Calculated properties

Task: estimate the r2SCAN+rVV10 result for F-43m InAs(110) on Fm-3m GeTe(100), fit 3.
Answer: W_sep 0.622 J m-2, shortest nearest-neighbor distance across the interface 2.59 Å and interface dipole (ID) 0.123 eV

Task: estimate the r2SCAN+rVV10 result for CuGaS2 (101) covered by CaSO4 (100).
Answer: W_sep 0.316 J m-2, shortest nearest-neighbor distance across the interface 2.05 Å and interface dipole (ID) -1.01 eV

Task: estimate the r2SCAN+rVV10 result for FeS2 (100) covered by BaO2 (001).
Answer: W_sep 0.596 J m-2, shortest nearest-neighbor distance across the interface 3.07 Å and interface dipole (ID) -0.568 eV

Q: What does r2SCAN+rVV10 give for C2/m In2Si2O7(010) on I-42d AgGaSe2(110)?
A: The W_sep is 1.28 J m-2, the shortest nearest-neighbor distance across the interface is 1.83 Å and the interface dipole (ID) is -0.665 eV.

Task: estimate the r2SCAN+rVV10 result for cubic HfO2 (110) covered by Ag3PO4 (110).
Answer: W_sep 1.74 J m-2, shortest nearest-neighbor distance across the interface 2.11 Å and interface dipole (ID) 0.0648 eV

Task: estimate the r2SCAN+rVV10 result for SiSe2 (100) covered by monoclinic HfZrO4 (102) [ferroelectric hafnia (210)].
Answer: W_sep 0.268 J m-2, shortest nearest-neighbor distance across the interface 2.80 Å and interface dipole (ID) 0.250 eV

Q: What does r2SCAN+rVV10 give for Cu2ZnSnS4 (100) covered by Ba4Sb2O (001)?
A: The W_sep is 1.05 J m-2, the shortest nearest-neighbor distance across the interface is 2.52 Å and the interface dipole (ID) is -1.72 eV.

Task: estimate the r2SCAN+rVV10 result for AlN (11-20) covered by NaHF2 (11-20).
Answer: W_sep 2.82 J m-2, shortest nearest-neighbor distance across the interface 1.02 Å and interface dipole (ID) -1.72 eV

Q: What does r2SCAN+rVV10 give for WN (0001) covered by In (101)?
A: The W_sep is 3.21 J m-2, the shortest nearest-neighbor distance across the interface is 2.71 Å and the contact potential difference Φ(In) − Φ(WN) is -1.30 eV.

Task: estimate the r2SCAN+rVV10 result for hexagonal CdS (10-10) covered by SrY2O4 (100).
Answer: W_sep 0.527 J m-2, shortest nearest-neighbor distance across the interface 2.16 Å and interface dipole (ID) -1.21 eV

Q: What does r2SCAN+rVV10 give for Fm-3m RbF(100) on P21/c TaON(111)?
A: The W_sep is 0.463 J m-2, the shortest nearest-neighbor distance across the interface is 2.03 Å and the interface dipole (ID) is -1.63 eV.

Task: estimate the r2SCAN+rVV10 result for Cu (111) covered by ThSe (100).
Answer: W_sep 1.98 J m-2, shortest nearest-neighbor distance across the interface 2.66 Å and contact potential difference Φ(ThSe) − Φ(Cu) -2.36 eV

Task: estimate the r2SCAN+rVV10 result for ilmenite-type CaSnO3 (0001) covered by HfB2 (0001) (remark: this method failed a lab check: work of separation).
Answer: W_sep 2.34 J m-2

Q: What does r2SCAN+rVV10 give for ZnSiO3 (110) covered by CdO (100)?
A: The W_sep is 0.875 J m-2, the shortest nearest-neighbor distance across the interface is 1.99 Å and the interface dipole (ID) is -1.51 eV.

Q: What does r2SCAN+rVV10 give for I-42m Cu2HgSiTe4(110) on Pnma GeSe(100)?
A: The W_sep is 0.368 J m-2, the shortest nearest-neighbor distance across the interface is 2.34 Å and the interface dipole (ID) is 0.420 eV.

Q: What does r2SCAN+rVV10 give for Si2N2O (110) covered by HfB12 (110) (remark: this method failed a lab check: work of separation)?
A: The W_sep is 2.88 J m-2.